DFT (r2SCAN) predicts that Cs2LiCrBr6 (P-3m1) (remark: doubtful) has a CBM effective mass of 1.87 m_0.
DFT (r2SCAN) predicts that Ba4Hg2As3P (Cm, No. 8) has a CBM effective mass of 0.15 m_0.
r²SCAN+D3(BJ)-ATM gives SrScAgSeTe2 (Cmcm, No. 63) a CBM effective mass of 0.60 m_0.
r²SCAN+rVV10 predicts that Li2Ba2ZrS5 (C2/m) has a CBM effective mass of 0.56 m_0.
DFT (r2SCAN) predicts that MgCdTeS (Cm, No. 8) has a CBM effective mass of 0.19 m_0.
hybrid DFT (HSE06) gives KGeH3 (P21/m, No. 11) (remark: doubtful) a CBM effective mass of 0.61 m_0.
DFT (PBEsol) predicts that Fr3HBrF (C2/m, No. 12) has a CBM effective mass of 0.45 m_0.
DFT (r2SCAN) gives KNaTeBr6 (P312, No. 149) (remark: doubtful) a CBM effective mass of 1.52 m_0.
rVV10 predicts that a two-dimensional (2D) nanosheet of HfS2 (R-3m, No. 166) (1 monolayer) has a CBM effective mass of 0.44 m_0.
DFT (r2SCAN) gives MgCd3S2Te2 (Cm, No. 8) a CBM effective mass of 0.15 m_0.
MS-B86bl predicts that Sn2PtS5Se (Cm, No. 8) has a CBM effective mass of 0.81 m_0.
DFT (PBEsol) gives MgInSiN3 (Cc) a CBM effective mass of 0.28 m_0.
DFT (r2SCAN) gives Rb2K2OBr2 (I4/mmm, No. 139) a CBM effective mass of 0.40 m_0.
hybrid DFT (HSE06) predicts that Ga2Al2Te3Se3 (P1, No. 1) has a CBM effective mass of 0.25 m_0.
hybrid DFT (HSE06) gives Ca3MgHg4As4 (P1, No. 1) a CBM effective mass of 0.15 m_0.
HISS predicts that a sheet of Sn2O3 (C2/m) (2 layers) has a CBM effective mass of 0.48 m_0.
r²SCAN+D3(BJ) predicts that In2SeS (Pmn21, No. 31) has a CBM effective mass of 0.15 m_0.
HISS gives a two-dimensional (2D) nanosheet of Hf2TiSnS8 (C2/m, No. 12) (layer count 2) a CBM effective mass of 0.37 m_0.
DFT (PBEsol) predicts that La4SSe5 (Immm, No. 71) has a CBM effective mass of 0.44 m_0.
r²SCAN+D3(BJ) gives Zr2O2TeS (Imma, No. 74) a CBM effective mass of 0.42 m_0.
MS-PBEl gives a two-dimensional (2D) nanosheet of Na2ZrCl6 (R-3, No. 148) (layer count 2) (remark: doubtful: the result may have an error that comes from the set-up or the analysis) a CBM effective mass of 2.99 m_0.
DFT (r2SCAN) predicts that Te2SeSO8 (Cm, No. 8) has a CBM effective mass of 0.57 m_0.
SCAN+rVV10 gives Rb4Mg4Bi3As (I4mm, No. 107) a CBM effective mass of 0.09 m_0.
HISS gives a two-dimensional (2D) nanosheet of WSTe (Imm2, No. 44) (layer count 2) a CBM effective mass of 0.41 m_0.